At the PBEsol on r2SCAN geometries level, Pd_Si in orthorhombic TiSi (space group Pnma, no. 62) (remark: not checked against measurements) shows a dissolution energy of Pd with elemental bulk Pd and Si as reference states of 1.29 eV.
According to r2SCAN meta-GGA, interstitial He in Ta2N (space group P-31m) (most stable site, He next to 3 Ta and 3 N, He taken from He gas) (remark: not checked against measurements) has a heat of solution without zero-point correction of 4.74 eV and a ZPE-corrected solution energy of 4.84 eV.
According to r2SCAN+rVV10 on rescaled r2SCAN geometries, N trapped at a vacancy of Ru in RuTi (space group Pm-3m) (N next to 1 Ru and 4 Ti, including the vacancy's formation, N taken from N2 gas, removed Ru referred to the pure element) (remark: not checked against measurements) has a heat of solution without zero-point correction of 0.91 eV and a ZPE-corrected solution energy (ZPE from r2SCAN) of 0.94 eV.
According to RPBE on r2SCAN geometries, Sn_B in hexagonal TaB2 (space group P6/mmm, no. 191) (remark: not checked against measurements) has a dissolution energy of Sn with elemental bulk Sn and B as reference states of 9.05 eV.
According to RPBE on r2SCAN geometries, Bi on C's site in Ta2C (space group P-3m1) (remark: not checked against measurements) has a dissolution energy of Bi with bulk Bi and diamond as reference states of 10.92 eV.
According to RPBE on r2SCAN geometries, Fe_Ta in hexagonal Ta2AlC (space group P63/mmc, no. 194) (remark: not checked against measurements) has a dissolution energy of Fe with elemental bulk Fe and Ta as reference states of 1.81 eV.
At the r2SCAN meta-GGA level, Nb on Mo's site in MoP (space group P-6m2) (rich limits set by the pure elements or spontaneous vacancies, ignoring other compounds) (remark: not checked against measurements) shows a dissolution energy of Nb from bulk Nb (Mo-rich) of -0.62 eV and a dissolution energy of Nb from bulk Nb (P-rich) of -2.04 eV.
At the RPBE on r2SCAN geometries level, Zr on Ti's site in Ti5Si3 (space group P63/mcm) (the lowest of the inequivalent sites) (remark: not checked against measurements) shows a dissolution energy of Zr with elemental bulk Zr and Ti as reference states of -0.13 eV.